Calculated properties

The (100) surface of KCeSe4 (P4/nbm) (6.3 Å film) was studied in PET-OMat-S (machine-learned potential), where its surface energy σ equals 0.4 J/m2. Al2Ni2Y (I4/mmm) was studied in PET-OMat-S (machine-learned potential), where its Hill shear modulus equals 32.21 GPa, its Young's modulus (Voigt–Reuss–Hill average) equals 87.72 GPa, its C11 equals 140.4 GPa, its C12 equals 79.59 GPa, its C13 equals 94.00 GPa and its C33 equals 134.6 GPa. the CuRu6Ta5(001) surface (Immm) (19.7 Å film) was studied in GGA-PBEsol, where its electron work function equals 4.9 eV. Within r²SCAN, the neutral Zn vacancy (V_Zn) (site 1 of 2) in AlZn3Ag12 (P4/mmm) (32-atom cell) is found to have a mean outward displacement of first-shell atoms from the defect site of -0.020 Å and a largest atomic shift in the host crystal of 0.061 Å.